Computed values

PBEsol+DMFT at 600 K gives cobalt(II) hexafluorosilicate (#12) (double counting: following, kelvin: 600) a smaller of the magnetic-ion shares of the valence and conduction band edge states in DMFT, taken as 0 when no gap exists or a wide band sets it of 90 % and a mean persistent Co moment (DMFT) of 2.9 Bohr magnetons. PBEsol+DMFT at 600 K with a fixed double counting gives CsCl-type TiCo (double counting: fixed, kelvin: 600) a smaller of the magnetic-ion shares of the valence and conduction band edge states in DMFT, taken as 0 when no gap exists or a wide band sets it of 0.0 %. PBEsol+DMFT at 600 K gives Ra2CrWO6 (I4/mmm) (double counting: following, kelvin: 600) a smaller of the magnetic-ion shares of the valence and conduction band edge states in DMFT, taken as 0 when no gap exists or a wide band sets it of 12 %. PBEsol+DMFT at 600 K with a fixed double counting gives Ca<sub>2</sub>Mn<sub>2</sub>NiAs<sub>3</sub> (#194) (double counting: fixed, kelvin: 600) a smaller of the magnetic-ion shares of the valence and conduction band edge states in DMFT, taken as 0 when no gap exists or a wide band sets it of 0.0 %. PBEsol+DMFT at 600 K with U = 3.7 eV gives CsNbBr3 (P63/mmc) (u: 3.7, double counting: following, kelvin: 600) a smaller of the magnetic-ion shares of the valence and conduction band edge states in DMFT, taken as 0 when no gap exists or a wide band sets it of 0.0 %. PBEsol+DMFT at 600 K with a fixed double counting predicts that V<sub>5</sub>Sb<sub>4</sub> (#87) (double counting: fixed, kelvin: 600) has a smaller of the magnetic-ion shares of the valence and conduction band edge states in DMFT, taken as 0 when no gap exists or a wide band sets it of 0.0 %. PBEsol+DMFT at 600 K predicts that alpha-titanium sesquioxide has a smaller of the magnetic-ion shares of the valence and conduction band edge states in DMFT, taken as 0 when no gap exists or a wide band sets it of 0.0 %. PBEsol+DMFT at 600 K gives ZrCuSiAs-type LaMnAsO (double counting: following, kelvin: 600) a smaller of the magnetic-ion shares of the valence and conduction band edge states in DMFT, taken as 0 when no gap exists or a wide band sets it of 20 %.